{"compound": "beta-Si3N4", "space_group": "P63/m", "system": "B on Si's site next to C on Si's site, charge 0, C1 symmetry, local vibrational mode: the 3rd highest of 5, in a phonon gap", "method": "r²SCAN", "mode kinetic energy fraction on N at 1.57 Å from the defect's B": 0.21, "mode kinetic energy fraction on N at 1.58 Å from the defect's B": 0.12, "fractional contribution of a nearby nitrogen atom to the kinetic energy of the mode (greater of 2 such contributions)": 0.12, "KE(defect B)/KE(mode)": 0.11, "fraction of the mode's kinetic energy on a nearby N atom (smaller contribution of 2 such atoms)": 0.06, "fraction of the mode's kinetic energy on a nearby Si atom": 0.02}
{"compound": "H2O2-induced oxidation in water of the Ge–Si linkage in a GeH(SiH3)(OH)–SiH3 cluster representing SiGe", "system": "microsolvated by 3 additional H2O, c(etchant) = 1 mol/L, oxidation in multiple steps", "method": "PBE0-D3(BJ)/SMD//B3LYP-D4", "remark": "this method missed its lab check; the change with temperature is unreliable; ωB97M-V's barriers for Ge and SiGe are far above those from measured etch rates", "per-bond log10 TST rate (rate in s⁻¹) for 1 M etchant at T = 80 °C": -1.4}
{"compound": "copper adatom on the aluminum-terminated (110) face of CuAl in the C2/m structure", "system": "lowest-energy termination of the ideal cut, indices refer to the β = 125° cell", "method": "PBEsol + transition-state theory with r2SCAN vibrations", "remark": "the same calculation in r2SCAN missed its lab check on pure metals' adatoms; its lowest form is Cu on Al's site plus Al adatom; a lower path may exist; this ideal face wouldn't be stable in equilibrium", "log10 of the defect diffusivity perpendicular to [1-10] in cm²/s at 300 °C": -9.1, "log10 of the surface mass-transport diffusivity δD (cm³/s) at 100 °C across [1-10], stoichiometric crystal": -23.7, "log10 of the surface mass-transport diffusivity δD (cm³/s) at 300 °C across [1-10], stoichiometric crystal": -19.1, "log10 of the surface mass-transport diffusivity δD (cm³/s) at 400 °C across [1-10], stoichiometric crystal": -17.8}
{"compound": "the aqueous cleavage of the Si-N bond of Si(NH2)2F-NHSiH3 (a cluster model of silicon nitride) by H3PO4", "system": "2 further explicit waters, etchant at 1 mol/L, associative path", "method": "ωB97M-V/C-PCM//B3LYP-D4", "remark": "this method missed its lab check; the change with temperature is unreliable; probably overstates the barrier, as another protonated group would leave first; ωB97M-V's Si-N barriers are far below those from measured etch rates", "per-bond log10 TST rate (rate in s⁻¹) for 1 M etchant at T = 80 °C": 9.3, "per-bond log10 TST rate (rate in s⁻¹) for 1 M etchant at T = 160 °C": 8.8}
{"compound": "2-atom Ir cluster on TiN(111) capped by 1 ML O occupying the N sites of the following layer", "system": "putative global minimum, unreacted with the surface", "method": "PBEsol", "remark": "the same calculation in r2SCAN+rVV10 missed its lab check; rests on an intact structure that is metastable against reacting with the surface; an idealized termination", "energy gain per atom on clustering of isolated adatoms (positive if clustering is favorable) [eV]": 1.49, "ΔE for detaching one adatom to infinite separation on the surface [eV]": 2.97, "energy per atom above the bulk-metal reference [eV]": 4.64, "cluster binding energy per atom with respect to atoms in vacuum (> 0 if bound) [eV]": 3.74}
{"compound": "Pca2₁ HfO2 with Lu on 12.5% and Ta on 12.5% of the cation sites", "system": "zero pressure, single Hf24Lu4Ta4O64 SQS realization, uniform (no nucleation or domain walls) switching through the tetragonal phase", "method": "HSE06 on r2SCAN+rVV10 geometries", "remark": "not checked against measurements", "activation barrier for ferroelectric switching [meV per formula unit]": 62.7}
{"compound": "amorphous InGaZnO4", "system": "O atom (bonded to 2 In and 1 Ga; 3.15 Å from the defect) at an O vacancy holding one H (charge +1; as H on metal; the missing O was bonded to 1 In and 3 Zn; nearest metals Zn at 1.8 Å, Zn at 2.0 Å, In at 2.2 Å, Zn at 2.6 Å and Ga at 3.3 Å)", "method": "r²SCAN", "remark": "such values missed their lab check; a learned potential made the glass", "C_Q (e²qQ/h) of ¹⁷O [MHz]": 5.63, "asymmetry ηQ of the quadrupole coupling tensor": 0.16}
{"compound": "the gas-phase dissociative electron attachment e⁻ + Te(CF3)Cl → Te(CF3) + Cl⁻", "method": "CCSD(T)//ωB97X-D3(BJ)", "remark": "not checked against measurements", "thermochemical threshold at 0 K [eV]": -1.00}
{"compound": "otherwise bromine-covered silicon (001)-(2×1) surface", "system": "reaction SiH2Cl2(g) → SiH2Cl* + Cl* (dissociative adsorption) at the two atoms of one dimer (bare Si and bare Si), 2.36 nm² surface cell", "method": "r2SCAN+rVV10", "remark": "not checked against measurements", "adsorption energy before reaction (negative if bound) [eV]": -0.65, "reaction energy relative to the separated reactants [eV]": -2.19}
{"compound": "the gas-phase insertion SiH(CH3)3 + SiH2 → CH3Si(CH3)2SiH3", "method": "r2SCAN-D4//ωB97X-D3(BJ)", "remark": "the same calculation in ωB97M-V missed its lab check on activation energies; a lower saddle may exist", "activation enthalpy at 298 K relative to the separated reactants on the singlet surface [kJ mol⁻¹]": -93.7}
{"compound": "amorphous HfO2 with 6.7 OH per nm², after replacing 1.7 OH per nm² by Cl", "system": "reaction OH(surface) + 1/2 Cl2(g) → Cl(surface) + 1/2 O2(g) + 1/2 H2(g), 1.20 nm² cell", "method": "r2SCAN+rVV10", "remark": "not checked against measurements; a rebuilt layer, which a real surface needn't reach; one patch of a glass that a learned potential made", "mean differential reaction energy over the range from zero to this coverage [eV]": 0.99}
{"compound": "protonolysis reaction TiF4 + HN(CH3)2 → Ti(N(CH3)2)F3 + HF in the gas phase", "method": "PBE0-D3(BJ)//ωB97X-D3(BJ)", "remark": "the same calculation in ωB97M-V missed its lab check on activation energies; the saddle lies below the separated products", "activation enthalpy at 298 K relative to the separated reactants on the singlet surface [kJ mol⁻¹]": 53.5}
{"compound": "amorphous oxide with a metal composition of In:Ga:Zn = 5:1:6", "system": "O atom (bonded to 2 In and 2 Zn at 1.93 to 2.44 Å), quenched sample no. 3, free of defects", "method": "LAK on r2SCAN geometries", "remark": "such values missed their lab check; a learned potential made the glass", "C_Q (e²qQ/h) of ¹⁷O [MHz]": 2.30}
{"compound": "180° domain wall on the (31-40) plane in wurtzite CdS", "system": "IDB* with kinks 3.5 u.c. apart, migration step = shift of the existing kinks, -3% biaxial strain ⊥ c", "method": "r2SCAN+rVV10", "remark": "not checked against measurements", "domain wall formation energy per unit area [mJ/m²]": 165, "Peierls barrier of the domain wall per unit area [mJ/m²]": 63.4, "critical electric field for barrier-free rigid-wall translation at 0 K [MV/cm]": 22, "change in polarization across the domain wall [μC cm⁻²]": 119.0}
{"compound": "bare AlN(10-10) surface", "system": "surface Al atom (bonded to 3 N, and to Cl of the adsorbate; 0.1 Å above the adsorbate-free surface's top heavy atom) beside reacted SiCl4 (split into Cl3Si (on Al and N) and Cl (on Al)), coverage 1.08 × 10¹⁴ cm⁻²", "method": "PBEsol ΔSCF on r2SCAN+rVV10 geometries", "remark": "its lab check passed, but had no case like this; its calibration, in a metal, may not carry over; other products may be lower", "Al 2p3/2 core-level binding energy (CLBE, from the surface's pre-adsorption vacuum level, aligned to one measured peak) [eV]": 78.59}
{"compound": "gas-phase dissociative electron attachment e⁻ + WCp2H → WCpH⁻ + Cp", "method": "r2SCAN-D4//ωB97X-D3(BJ)", "remark": "not checked against measurements", "thermochemical threshold at 0 K [eV]": 4.50}
{"compound": "atomic bromine adsorbed on HfN(100) exposing both Hf and N atoms", "method": "rev-vdW-DF2", "remark": "the program warned about an electronic state", "shortest Br–Hf bond length between adsorbate and surface [Å]": 2.63}
{"compound": "amorphous SiO2", "system": "reaction Si-O + HBr → Si-Br + H-O of one molecule with one Si-O bond, at one 1.62 Å bond picked as typical, with the attacked Si bonded to 4 O, and the leaving O to 2 Si at an angle of 128° to the bond, with the molecule beside it, before it reacts", "method": "r2SCAN+rVV10", "remark": "a learned potential made the glass", "Bader charge on the attacked Si atom [e]": 3.27, "net Bader charge on the departing O [e]": -1.61, "partial charge (Bader) on the molecule's Br [e]": -0.22, "QTAIM charge of the transferred H atom [e]": 0.22}
{"compound": "amorphous oxide with a metal composition of In:Ga:Zn = 1:3:2", "system": "O atom (neighbours Ga at 1.89 Å (which has 3 O), Ga at 1.91 Å (4 O), In at 2.18 Å (6 O), Zn at 2.45 Å (5 O); 3.21 Å from the defect) at an O vacancy holding one H (charge 0; as H on metal; the missing O was bonded to 3 Ga; nearest metals Ga at 1.9 Å, Ga at 1.9 Å, Ga at 2.0 Å, Ga at 3.3 Å and Ga at 3.3 Å)", "method": "r²SCAN", "remark": "not checked against measurements; a learned potential made the glass; it may ionize in a larger cell; this form is never the stable one in HSE06", "Fermi contact coupling A_iso of ¹⁷O [MHz]": -92.0, "principal ¹⁷O hyperfine coupling constant of smallest magnitude [MHz]": -81.0, "¹⁷O hyperfine tensor eigenvalue of second-largest magnitude [MHz]": -81.0, "¹⁷O hyperfine coupling Azz (largest-magnitude principal value) [MHz]": -114}
{"compound": "3C-carborundum", "space_group": "F-43m, no. 216", "system": "As dopant on a Si site (AsSi), N_defect = 1e20 cm^-3, charge state +1, free-carrier scattering omitted", "method": "PBEsol (partly with r2SCAN force constants) + T-matrix and Boltzmann transport", "remark": "the same calculation in r2SCAN missed its lab check on dopants that give free carriers; the defect's scattering is probably a little low", "avg. phonon-defect scattering rate (ΔIFC only, f = 2 THz) [ns⁻¹]": 0.0033, "avg. phonon-defect scattering rate (ΔIFC only, f = 3 THz) [ns⁻¹]": 0.024, "avg. phonon-defect scattering rate (ΔIFC only, f = 4 THz) [ns⁻¹]": 0.093, "avg. phonon-defect scattering rate (ΔIFC only, f = 6 THz) [ns⁻¹]": 0.54, "avg. phonon-defect scattering rate (ΔIFC only, f = 8 THz) [ns⁻¹]": 2.8, "avg. phonon-defect scattering rate (ΔIFC only, f = 12 THz) [ns⁻¹]": 3.1}
{"compound": "gas-phase reaction BH2(NHtBu) → BH2(NH2) + Me2C=CH2", "method": "ωB97M(2)//PBE0-D3(BJ)", "remark": "not checked against measurements", "reaction enthalpy at 298 K [kJ mol⁻¹]": 70.5}
{"compound": "free-standing monolayer 2H-MoTe2 with O replacing Te next to a vacancy of Te in the opposite Te plane", "method": "HSE06", "remark": "such values missed their lab check", "transition level ε(1-/0) measured from the VBM [eV]": 1.18, "transition level ε(1-/0) measured down from the CBM [eV]": 0.39, "vacuum-referenced (0/-1) charge transition level [eV]": -4.03}
{"compound": "CO adlayer on Mo/Si-terminated t-MoSi2(110)", "system": "surface cell area 1.25 nm²", "method": "RPBE//rev-vdW-DF2", "remark": "not checked against measurements", "mean adsorption energy (per adsorbate, negative for favorable adsorption) at a surface density of 0.8 nm⁻² [eV]": -1.62, "mean adsorption energy (per adsorbate, negative for favorable adsorption) at a surface density of 2.4 nm⁻² [eV]": -1.63, "mean adsorption energy (per adsorbate, negative for favorable adsorption) at a surface density of 5.6 nm⁻² [eV]": -1.66, "mean adsorption energy (per adsorbate, negative for favorable adsorption) at a surface density of 6.4 nm⁻² [eV]": -1.46, "mean adsorption energy (per adsorbate, negative for favorable adsorption) at a surface density of 8.0 nm⁻² [eV]": -1.12, "mean adsorption energy (per adsorbate, negative for favorable adsorption) at a surface density of 11.2 nm⁻² [eV]": -0.66}
{"compound": "nonpolar orthorhombic Pbcn polymorph of HfO2 at an Ti cation fraction of 6.25%", "system": "film constrained in plane to the (001) net of the polar phase, biaxially strained by -1%, own lowest-energy orientation, alloy modeled by one Hf30Ti2O64 SQS", "method": "r²SCAN", "remark": "not checked against measurements", "pseudocubic lattice parameter, shortest axis [Å]": 4.961, "intermediate pseudo-cubic cell parameter [Å]": 5.190, "maximum pseudocubic lattice parameter [Å]": 5.670}